* Si, Se-Ge pair (Se$_{Si}$–Ge$_{Si}$), charge +1, spin 1/2, about C3v symmetry, nucleus: Si with 4 Si at 2.35 to 2.36 Å, 7.93 Å from the atom with the most spin, mean of 3 alike: PBEsol on HSE06 geometries (remark: probably depends on the cell's size; the isotropic part lacks core polarization) isotropic ²⁹Si hyperfine coupling a -8.71 MHz, axial ²⁹Si hyperfine coupling b (A∥ = a + 2b) -0.46 MHz
* 4H-CSi, Ti-C pair (Ti$_{Si}$–C$_{Si}$), 4H polytype, charge -1, spin 1/2, on the quasi-cubic site of Si and the quasi-cubic site of Si, about C1 symmetry, nucleus: Si with 4 C at 1.83 to 1.90 Å, 3.03 Å from the atom with the most spin: PBEsol on HSE06 geometries (remark: the isotropic part lacks core polarization) isotropic ²⁹Si hyperfine coupling a -40.7 MHz, axial ²⁹Si hyperfine coupling b (A∥ = a + 2b) -0.40 MHz